Formula  Symmetry  System  Method  RPBE adsorption energy of O [eV]
Fe4AlGe(11-20) surface  P3m1, No. 156  slab: large  RPBE  -0.666